Computed values

| compound | case | method | remark | result |
|---|---|---|---|---|
| amorphous InGaZnO4 (cooled at 3 K/ps) | In atom (bonded to 6 O; 3.12 Å from the defect) at interstitial H (charge +1; as a hydroxyl; nearest metals Ga at 2.5 Å, Ga at 2.5 Å, In at 2.7 Å, In at 2.7 Å and In at 3.0 Å) | LAK on r²SCAN geometries | such values missed their lab check, which had only other elements; a learned potential made the glass | quadrupole coupling C_Q of ¹¹⁵In 279 MHz |
| a single Ir adatom on Mo(110) | - | r²SCAN+rVV10 | this method missed its lab check on barriers | hopping diffusion barrier in the easiest direction 0.794 eV |
| SiO2 (amorphous, 4.1 surface OH per nm²) | F atom (in a molecule with no bond to the surface; bonded to Cl) of intact adsorbed ClF3, areal coverage of 0.69 per square nanometer | HSE06 ΔSCF on r²SCAN+rVV10 geometries | not checked against measurements; one small patch, and a learned potential made the glass; the surface is metastable, as it has a lower form; less sure, as electrons probably drifted into a level that the hole pulls down | core-level F 1s binding-energy shift (relative to F bonded to Cl in gaseous ClF3, 1.61 Å from its heavy neighbour) -1.50 eV |
| Al(N(CH3)3) adsorbed on Ru(0001) | - | rev-vdW-DF2 | - | shortest bond from adsorbate Al to surface Ru 2.45 Å; Al-N bond length within the adsorbate 2.02 Å; C-N bond length within the adsorbate 1.49 Å |
| Ru(PF3)3(a) → Ru(PF3)2(a) + PF3(a) at the Al-terminated RuAl(100) surface | - | harmonic transition-state theory on rev-vdW-DF2 | this method missed its lab check on barriers; the barrier may be too low, as DFT didn't follow the whole path | log10 of the forward rate constant in s⁻¹ (200 °C) 0.8; log10 of the forward rate constant in s⁻¹ (300 °C) 3.0; log10 of the forward rate constant in s⁻¹ (400 °C) 4.6 |
| fluorine-terminated m-HfO2(-111) with a F surface density of 18.3 nm⁻² | reaction Hf* + 4 F* + 4 HCl(g) → Hf vacancy + HfCl4(g) + 4 HF(g) at a top Hf atom (originally bonded to already come out onto the surface, 6.3 Å from its site, and has 6 F), 1.31 nm² supercell with the surface rebuilt | HSE06-D3(BJ)//r²SCAN+rVV10 | r2SCAN+rVV10 missed its lab check on which materials etch; the surface has many rebuilt forms, and lower ones may exist; the surface is metastable, as it has a lower form | overall reaction energy per atom removed 3.14 eV |
| the aqueous conversion of [Fe(C7H3NO4)(H2O)3]⁺ (distorted octahedral, sextet, ligand bound by 2 carboxyl O and 1 ring N) to [Fe(C7H3NO4)(H2O)4]⁺ (pentagonal bipyramidal, sextet, ligand bound by 2 carboxyl O and 1 ring N) | balanced by liquid water; ligand, in any protonation state: dipicolinate | PBE0-D3(BJ)/SMD//B3LYP-D4 with no outer waters | not checked against measurements | standard Gibbs energy change at 25 °C 15.6 kJ/mol |
| CH3N(C)CH2CO* → CH3N(C)CH2* + CO* on Ni(111) | - | harmonic transition-state theory on r²SCAN+rVV10//rev-vdW-DF2 | the same calculation in rev-vdW-DF2 missed its lab check on barriers | log10 of the forward rate constant in s⁻¹ (200 °C) 5.0; log10 of the forward rate constant in s⁻¹ (300 °C) 6.6; log10 of the forward rate constant in s⁻¹ (400 °C) 7.7; log10 of the backward rate constant in s⁻¹ (300 °C, per site at unit coverages) 3.3 |
| β-Si3N4(0001) with 6.0 NH2 and 6.0 NH per nm² | reaction Ru(chd)(CO)3 → Ru(chd)(CO)2* + CO (neutral ligand's displacement; chd = 1,3-cyclohexadiene), 1.50 nm² cell | transition-state theory on ωB97M-V//r²SCAN+rVV10 | not checked against measurements; a lower path may exist | log10 of the rate constant of crossing the barrier in s⁻¹ (from the adsorbed state, 100 °C) -7.4; log10 of the rate constant of crossing the barrier in s⁻¹ (from the adsorbed state, 200 °C) -3.0; log10 of the rate constant of crossing the barrier in s⁻¹ (from the adsorbed state, 300 °C) -0.1; log10 of the rate constant of crossing the barrier in s⁻¹ (from the adsorbed state, 400 °C) 1.9 |
| gaseous IrOCl2⁻ | triplet, anion of: dichlorooxoiridium | ωB97X-D3(BJ) | - | zero-point energy 0.121 eV |
| bare Cu(111) | I atom (in H2ISi; bonded to Si, and to 3 Cu of the surface) of reacted SiH2I2 (split into H2ISi (on Cu) and I (on Cu)), coverage 1.14 per nm² | r²SCAN on r²SCAN+rVV10 geometries | other products may be lower | Bader charge of I (ground state) -0.32 e; Bader charge of I (with the core hole, counting its charge) 0.03 e; adsorbate's gain of Bader electrons with the core hole (which overstates the charge transfer) 0.78 |
| diamond cubic Si | indium–gold complex (In_Si–Au_Si), μ_tot(q = -1) = 1 μB, μ_tot(q = -2) = 0 μB | DD-r²SCAN | from an extrapolated curve; such barriers missed their lab check, and real ones can be far lower | classical capture barrier from the configuration-coordinate curves (hole capture at charge -2) 2.07 eV |
| the third transition state in the aqueous cleavage of the Si-N bond of Si(NH2)3-NH2 (a cluster model of silicon nitride) by two HF | 3 further explicit waters, etchant at 1 mol/L, its parts already together, associative path; at this point: Si-N breaks | B3LYP-D4/C-PCM | - | Si-N distance (bond to the leaving group) 3.053 Å; magnitude of the imaginary frequency 97 cm-1 |
| TaBr4 on the Si-terminated (10-12) surface of TaSi2 | - | RPBE//rev-vdW-DF2 | the same calculation in rev-vdW-DF2 missed its lab check | adsorption energy (negative if bound) -1.41 eV; formation energy (against Ta(s), HBr(g) and H2(g)) -3.86 eV |
| an adlayer of atomic N on Sc/Si-terminated ScSi(010) (axes c < a < b) | 1.16 nm² cell | optB88-vdW//rev-vdW-DF2 | not checked against measurements; the surface itself rearranges; lies above a mixture of thinner and denser layers in rev-vdW-DF2; the thin slab's top layer has slid | mean formation energy per adsorbate (12.0 per nm², against N2(g)) -1.39 eV |
| amorphous HfO2 with 6.7 OH per nm² | reaction O-H* + HfI4 → O-HfI3* + HI at a full inhibitor layer of acetylacetone (enol) (bound by Hacac + OH* → C5H7O2* + H2O; 3.3 per nm²), less one molecule per cell,, 1.19 nm² cell | HSE06-D3(BJ)//r²SCAN+rVV10 | not checked against measurements; one patch of a glass that a learned potential made; the separated products may be too high | reaction energy (from the separated reactants to the separated products) -1.71 eV |
| bare α-Al2O3 (0001) substrate | In atom (in CH3In; bonded to C, and to 3 O of the surface) of reacted InMe3 (split into CH3In (on O) and 2 × CH3 (on Al)), areal coverage of 0.73 per square nanometer | HSE06 ΔSCF on r²SCAN+rVV10 geometries | not checked against measurements; other products may be lower | core-level In 3d5/2 binding-energy shift (relative to In bonded to 3 C in gaseous InMe3) -0.18 eV |